With RPBE, we obtain for the (11-1) surface of La2Ir2Al (C2/c) (remark: on (11−1), nearest to Ir) a RPBE dissociative adsorption energy of N2 (adjacent fragments) of -0.16 eV.
Calculations on orthorhombic Al2Cu3Ca (110) (Cmmm) with RPBE (remark: on the CaAl side of (110), next to Al, Ca and Cu) yield a RPBE dissociative adsorption energy of N2 (adjacent fragments) of -0.49 eV.
Calculations on orthorhombic In3La7O2 (010) (Cmmm) with RPBE (remark: on (010), next to In and La) yield a RPBE dissociative adsorption energy of N2 (adjacent fragments) of -0.83 eV.
Calculations on orthorhombic AlRuLu (110) (Cmcm) with RPBE (remark: on (110), next to Al and Lu) yield a RPBE dissociative adsorption energy of N2 (adjacent fragments) of -1.83 eV.
Calculations on the (10-11) surface of Ca3Pd2 (R-3) with RPBE (remark: on (10−11), nearest to Pd) yield a RPBE dissociative adsorption energy of N2 (adjacent fragments) of 0.92 eV.
Calculations on orthorhombic BiPbLa2 (001) (Pmmn) with RPBE (remark: on the La side of (001), next to La) yield a RPBE dissociative adsorption energy of N2 (adjacent fragments) of -0.84 eV.
Calculations on the (110) surface of BaPdSi (P213) with RPBE (remark: on (110), nearest to Si) yield a RPBE dissociative adsorption energy of N2 (adjacent fragments) of -0.17 eV.